Computed values

HSE06 on r²SCAN geometries run on amorphous oxide of In and Ga in the atomic ratio 3:1, In atom (neighbours O at 2.06, 2.08, 2.09, 2.16 and 2.19 Å; nearest metal In at 3.13 Å; 2.45 Å from the defect) at an O vacancy (charge +2; the missing O was bonded to 3 In; nearest metals In at 2.4 Å, In at 2.6 Å, In at 2.8 Å, In at 2.8 Å and Ga at 2.9 Å) (remark: such values missed their lab check, which had only other elements; a learned potential made the glass) finished: ¹¹⁵In quadrupolar coupling constant C_Q = 237 MHz, asymmetry parameter of the nuclear quadrupole interaction = 0.62
DFT-r2SCAN run on amorphous indium gallium zinc oxide with an atomic ratio of In:Ga:Zn = 3:2:1, In atom (neighbours O at 2.04, 2.10, 2.10 and 2.23 Å; H at 1.89 Å; nearest metal In at 3.14 Å; 1.89 Å from the defect) at an O vacancy holding one H (charge +1; as H on metal; the missing O was bonded to 4 In; nearest metals In at 2.0 Å, In at 2.2 Å, In at 2.2 Å, In at 2.3 Å and Ga at 3.3 Å) (remark: such values missed their lab check, which had only other elements; a learned potential made the glass) finished: ¹¹⁵In quadrupolar coupling constant C_Q = 167 MHz, asymmetry parameter of the nuclear quadrupole interaction = 0.69
DFT-r2SCAN run on amorphous oxide of In and Zn in the atomic ratio 5:1, In atom (bonded to 6 O; 4.00 Å from the defect) at interstitial H (charge -1; as H on metal; nearest metals In at 1.8 Å, In at 2.2 Å, In at 2.8 Å, In at 3.0 Å and In at 3.3 Å) (remark: such values missed their lab check, which had only other elements; a learned potential made the glass; the structure isn't a minimum in HSE06; usually not the lowest form at this charge) finished: ¹¹⁵In quadrupolar coupling constant C_Q = -264 MHz, asymmetry parameter of the nuclear quadrupole interaction = 0.67
LAK on r²SCAN geometries run on amorphous oxide of In and Zn in the atomic ratio 2:1, In atom (with a share of the trapped electrons; neighbours O at 2.12, 2.19, 2.23 and 2.30 Å; nearest metal In at 2.84 Å; 4.78 Å from the defect) at an O vacancy holding one H (charge -1; as H on metal; the missing O was bonded to 4 In; nearest metals In at 2.0 Å, In at 2.2 Å, In at 2.3 Å, In at 2.6 Å and Zn at 3.5 Å) (remark: such values missed their lab check, which had only other elements; a learned potential made the glass; it may ionize in a larger cell; metals trap two of the electrons, and in HSE06 such forms are almost never as stable as charge +1) finished: ¹¹⁵In quadrupolar coupling constant C_Q = -227 MHz, asymmetry parameter of the nuclear quadrupole interaction = 0.08
HSE06 on r²SCAN geometries run on amorphous oxide of In and Ga in the atomic ratio 1:5, In atom (bonded to 6 O at 2.08 to 2.23 Å), pristine, quenched model 4 (remark: such values missed their lab check, which had only other elements; a learned potential made the glass) finished: ¹¹⁵In quadrupolar coupling constant C_Q = 163 MHz
HSE06 on r²SCAN geometries run on amorphous indium gallium zinc oxide with an atomic ratio of In:Ga:Zn = 5:1:3, In atom (bonded to 6 O; 2.49 Å from the defect) at interstitial H (charge +1; as a hydroxyl; nearest metals In at 2.5 Å, In at 2.6 Å, Zn at 2.6 Å, In at 2.7 Å and Zn at 2.7 Å) (remark: such values missed their lab check, which had only other elements; a learned potential made the glass) finished: ¹¹⁵In quadrupolar coupling constant C_Q = 214 MHz
DFT-r2SCAN run on amorphous In-Ga oxide (In:Ga = 2:1), In atom (bonded to 5 O at 2.05 to 2.23 Å), defect-free, quenched sample 3 (remark: such values missed their lab check, which had only other elements; a learned potential made the glass) finished: ¹¹⁵In quadrupolar coupling constant C_Q = 104 MHz, asymmetry parameter of the nuclear quadrupole interaction = 0.56
HSE06 on r²SCAN geometries run on amorphous indium gallium zinc oxide with an atomic ratio of In:Ga:Zn = 3:1:1, In atom (bonded to 6 O; 2.94 Å from the defect) at an O vacancy with one H 2.7 Å away (charge -1; as H on metal; the missing O was bonded to 2 In and 1 Ga; the metals nearest to the vacant site are In at 1.5 Å, Ga at 1.7 Å, In at 2.9 Å, Zn at 3.2 Å and In at 3.3 Å) (remark: such values missed their lab check, which had only other elements; a learned potential made the glass; metals trap two of the electrons, and in HSE06 such forms are almost never as stable as charge +1; includes a lasting rearrangement of the glass) finished: ¹¹⁵In quadrupolar coupling constant C_Q = 190 MHz
HSE06 on r²SCAN geometries run on a-InGaZnO4 model prepared by cooling at 270 K/ps, In atom (bonded to 6 O; 3.97 Å from the defect) at an O vacancy holding one H (charge -1; as H on metal; the missing O was bonded to 1 In, 1 Ga and 2 Zn; nearest metals Ga at 1.7 Å, Zn at 1.9 Å, In at 2.1 Å, Zn at 2.2 Å and Zn at 3.4 Å) (remark: such values missed their lab check, which had only other elements; a learned potential made the glass; metals trap two of the electrons, and in HSE06 such forms are almost never as stable as charge +1) finished: ¹¹⁵In quadrupolar coupling constant C_Q = -233 MHz
HSE06 on r²SCAN geometries run on amorphous In-Ga-Zn oxide (In:Ga:Zn = 1:4:1), In atom (bonded to 6 O at 2.12 to 2.34 Å), defect-free, quenched sample 3 (remark: such values missed their lab check, which had only other elements; a learned potential made the glass) finished: ¹¹⁵In quadrupolar coupling constant C_Q = 186 MHz
DFT-r2SCAN run on amorphous indium gallium zinc oxide with an atomic ratio of In:Ga:Zn = 2:1:3, In atom (bonded to 6 O; 2.61 Å from the defect) at interstitial H (charge +1; as a hydroxyl; nearest metals Zn at 2.4 Å, Zn at 2.4 Å, In at 2.5 Å, In at 2.6 Å and In at 2.7 Å) (remark: such values missed their lab check, which had only other elements; a learned potential made the glass; the sign means little, as η is near 1) finished: ¹¹⁵In quadrupolar coupling constant C_Q = -135 MHz, asymmetry parameter of the nuclear quadrupole interaction = 0.93
LAK on r²SCAN geometries run on amorphous indium gallium zinc oxide with an atomic ratio of In:Ga:Zn = 2:1:2, In atom (with a share of the trapped electrons; neighbours O at 2.08, 2.15, 2.32, 2.33 and 2.47 Å; nearest metal In at 3.04 Å; 1.84 Å from the defect) at an O vacancy with one H 2.3 Å away (charge -1; as H on metal; the missing O was bonded to 2 In and 1 Zn; the metals nearest to the vacant site are In at 1.6 Å, In at 1.8 Å, Zn at 2.3 Å, Zn at 2.8 Å and Zn at 3.3 Å) (remark: such values missed their lab check, which had only other elements; a learned potential made the glass; metals trap two of the electrons, and in HSE06 such forms are almost never as stable as charge +1) finished: ¹¹⁵In quadrupolar coupling constant C_Q = -295 MHz, asymmetry parameter of the nuclear quadrupole interaction = 0.46
DFT-r2SCAN run on amorphous indium gallium zinc oxide with an atomic ratio of In:Ga:Zn = 2:3:1, In atom (bonded to 6 O at 2.17 to 2.28 Å), pristine, quenched model 8 (remark: such values missed their lab check, which had only other elements; a learned potential made the glass; the sign means little, as η is near 1) finished: ¹¹⁵In quadrupolar coupling constant C_Q = 83 MHz, asymmetry parameter of the nuclear quadrupole interaction = 1
HSE06 on r²SCAN geometries run on amorphous oxide of In and Zn in the atomic ratio 1:2, In atom (bonded to 5 O; to 6 O without the defect; 2.19 Å from the defect) at an O vacancy (charge +2; the missing O was bonded to 3 In and 1 Zn; nearest metals In at 2.2 Å, Zn at 2.2 Å, In at 2.5 Å, In at 2.5 Å and Zn at 3.2 Å) (remark: such values missed their lab check, which had only other elements; a learned potential made the glass; includes a lasting rearrangement of the glass; the sign means little, as η is near 1) finished: ¹¹⁵In quadrupolar coupling constant C_Q = -268 MHz
HSE06 on r²SCAN geometries run on amorphous oxide of In and Zn in the atomic ratio 1:5, In atom (bonded to 5 O; 2.84 Å from the defect) at an O vacancy holding one H (charge +1; as H on metal; the missing O was bonded to 2 In and 2 Zn; nearest metals Zn at 2.0 Å, In at 2.2 Å, Zn at 2.3 Å, In at 2.4 Å and In at 2.8 Å) (remark: such values missed their lab check, which had only other elements; a learned potential made the glass) finished: ¹¹⁵In quadrupolar coupling constant C_Q = 315 MHz
DFT-r2SCAN run on amorphous oxide of In and Ga in the atomic ratio 1:2, In atom (with a share of the trapped electrons; neighbours O at 2.15, 2.21, 2.28 and 2.63 Å; nearest metal In at 2.77 Å; 3.51 Å from the defect) at interstitial H (charge -1; as a hydroxyl; nearest metals Ga at 2.4 Å, Ga at 2.4 Å, Ga at 2.5 Å, Ga at 2.7 Å and In at 2.9 Å) (remark: such values missed their lab check, which had only other elements; a learned potential made the glass; metals trap two of the electrons, and in HSE06 such forms are almost never as stable as charge +1; includes a lasting rearrangement of the glass) finished: ¹¹⁵In quadrupolar coupling constant C_Q = -421 MHz, asymmetry parameter of the nuclear quadrupole interaction = 0.34